Calculated properties

1. trigonal CaLa<sub>2</sub>Se<sub>3</sub> in P-3m1, No. 164: r2SCAN+rVV10 minimum Ca–Se interatomic distance 2.96 angstrom, minimum La–Se interatomic distance 2.99 angstrom
2. CoNi14Ir in Amm2: r²SCAN distance between nearest nickel atoms 2.45 angstrom, minimum Co–Ni interatomic distance 2.47 angstrom, minimum Co–Ir interatomic distance 2.48 angstrom
3. monoclinic OsIBr<sub>3</sub> in Cc, No. 9: r2SCAN+rVV10 minimum Os–Br interatomic distance 2.41 angstrom, minimum Os–I interatomic distance 2.57 angstrom
4. rhombohedral Li<sub>4</sub>Ti<sub>3</sub>S<sub>8</sub> in R-3m, No. 166: r²SCAN minimum Li–S interatomic distance 2.39 angstrom, minimum Ti–S interatomic distance 2.43 angstrom
5. trigonal Tl<sub>2</sub>FePd<sub>3</sub>S<sub>6</sub> in P-3m1, No. 164: r²SCAN minimum Fe–S interatomic distance 2.32 angstrom, minimum Pd–S interatomic distance 2.36 angstrom, minimum Tl–Pd interatomic distance 3.11 angstrom
6. LiNb3Rh4Bi4 in I-42m: r²SCAN minimum Nb–Rh interatomic distance 2.63 angstrom, minimum Rh–Bi interatomic distance 2.66 angstrom, minimum Li–Rh interatomic distance 2.90 angstrom
7. orthorhombic CrTaO<sub>4</sub> in Cmmm, No. 65: r2SCAN+U minimum Ta–O interatomic distance 1.96 angstrom, minimum Cr–O interatomic distance 1.99 angstrom
8. hexagonal Cs<sub>3</sub>K<sub>3</sub>Te<sub>4</sub>Se<sub>2</sub> in P-62m, No. 189: r2SCAN+rVV10 distance between nearest selenium atoms 2.39 angstrom, distance between nearest tellurium atoms 2.83 angstrom, minimum K–Se interatomic distance 3.46 angstrom, minimum Cs–Se interatomic distance 3.56 angstrom
9. monoclinic Sr<sub>3</sub>Zn<sub>3</sub>Al in C2/m, No. 12: r²SCAN distance between nearest zinc atoms 2.61 angstrom, minimum Zn–Al interatomic distance 2.65 angstrom, minimum Sr–Zn interatomic distance 3.24 angstrom
10. tetragonal La<sub>2</sub>NiPt<sub>3</sub>Si<sub>4</sub> in P-4m2, No. 115: r²SCAN minimum Ni–Si interatomic distance 2.45 angstrom, minimum Pt–Si interatomic distance 2.45 angstrom, minimum La–Si interatomic distance 3.25 angstrom
11. trigonal HgCoNpO<sub>6</sub> in P-31c, No. 163: r2SCAN+U minimum Co–O interatomic distance 1.91 angstrom, minimum Np–O interatomic distance 2.02 angstrom, minimum Hg–O interatomic distance 2.35 angstrom
12. Co6ZnAl5 in Cmmm: r²SCAN minimum Co–Al interatomic distance 2.43 angstrom, minimum Co–Zn interatomic distance 2.46 angstrom
13. C32H36Cl2N4O4Ru in P-1: r2SCAN+rVV10 minimum H–Cl interatomic distance 2.11 angstrom
14. Ag3ZnGa in C2/m: r²SCAN distance between nearest gallium atoms 2.44 angstrom, distance between nearest zinc atoms 2.58 angstrom, minimum Ag–Ga interatomic distance 2.69 angstrom, minimum Ag–Zn interatomic distance 2.70 angstrom
15. orthorhombic Ag<sub>3</sub>AsSe<sub>4</sub> in Pmn2<sub>1</sub>, No. 31: r2SCAN+rVV10 minimum As–Se interatomic distance 2.35 angstrom, minimum Ag–Se interatomic distance 2.59 angstrom
16. trigonal CsLiTeI<sub>6</sub> in P312, No. 149: r2SCAN+rVV10 minimum Li–I interatomic distance 2.94 angstrom, minimum Te–I interatomic distance 2.96 angstrom, minimum Cs–I interatomic distance 3.78 angstrom
17. tetragonal Mg<sub>4</sub>NiRh<sub>5</sub> in P4/mmm, No. 123: r²SCAN minimum Ni–Rh interatomic distance 2.56 angstrom, minimum Mg–Rh interatomic distance 2.66 angstrom
18. RbCu2F7 in C2/c: r²SCAN minimum Cu–F interatomic distance 1.74 angstrom, minimum Rb–F interatomic distance 2.84 angstrom
19. monoclinic Tl<sub>2</sub>TcI<sub>4</sub>Cl<sub>2</sub> in C2/m, No. 12: r2SCAN+rVV10 minimum Tc–Cl interatomic distance 2.35 angstrom, minimum Tc–I interatomic distance 2.73 angstrom, minimum Tl–Cl interatomic distance 3.26 angstrom
20. monoclinic RbH<sub>2</sub>BrF<sub>8</sub> in C2/m, No. 12: r²SCAN minimum H–F interatomic distance 0.95 angstrom, minimum Br–F interatomic distance 1.87 angstrom, minimum Rb–F interatomic distance 2.90 angstrom
21. BaLaF5 in C2/c: r²SCAN minimum La–F interatomic distance 2.40 angstrom, minimum Ba–F interatomic distance 2.70 angstrom
22. monoclinic Y<sub>2</sub>Cr<sub>2</sub>O<sub>7</sub> in C2/m, No. 12: r2SCAN+U minimum Cr–O interatomic distance 1.77 angstrom, minimum Y–O interatomic distance 2.22 angstrom
23. Ca2Au5Zn5 in Pmmm: r²SCAN minimum Au–Zn interatomic distance 2.65 angstrom, distance between nearest zinc atoms 2.65 angstrom, minimum Ca–Au interatomic distance 3.02 angstrom
24. tetragonal Ti<sub>8</sub>CoAu<sub>3</sub> in P4/mmm, No. 123: r²SCAN minimum Ti–Co interatomic distance 2.60 angstrom, distance between nearest titanium atoms 2.81 angstrom, minimum Ti–Au interatomic distance 2.84 angstrom
25. Pd3Au2In2 in R-3m: r²SCAN minimum Pd–In interatomic distance 2.65 angstrom, minimum Pd–Au interatomic distance 2.78 angstrom
26. trigonal HfTiNb in P-3m1, No. 164: r²SCAN minimum Ti–Nb interatomic distance 2.75 angstrom, distance between nearest hafnium atoms 2.97 angstrom
27. monoclinic Tl<sub>3</sub>Y<sub>2</sub>BiS<sub>6</sub> in C2/m, No. 12: r2SCAN+rVV10 minimum Y–S interatomic distance 2.75 angstrom, minimum Bi–S interatomic distance 2.82 angstrom, minimum Tl–S interatomic distance 3.16 angstrom
28. monoclinic Sr<sub>2</sub>PtGe<sub>2</sub> in C2/m, No. 12: r²SCAN minimum Pt–Ge interatomic distance 2.52 angstrom, minimum Sr–Ge interatomic distance 3.21 angstrom
29. tetragonal ZrTiPd in I4mm, No. 107: r²SCAN minimum Ti–Pd interatomic distance 2.70 angstrom, minimum Zr–Pd interatomic distance 2.95 angstrom
30. rhombohedral La<sub>2</sub>Rh<sub>7</sub> in R-3m, No. 166: r²SCAN distance between nearest rhodium atoms 2.62 angstrom, minimum La–Rh interatomic distance 3.04 angstrom
31. tetragonal RbAtCl<sub>4</sub> in I4/mcm, No. 140: r2SCAN+rVV10 minimum At–Cl interatomic distance 2.58 angstrom, minimum Rb–Cl interatomic distance 3.30 angstrom
32. tetragonal Ca<sub>2</sub>Pd<sub>3</sub>CuGa<sub>4</sub> in P-4m2, No. 115: r²SCAN minimum Cu–Ga interatomic distance 2.47 angstrom, minimum Pd–Ga interatomic distance 2.47 angstrom, minimum Ca–Pd interatomic distance 3.25 angstrom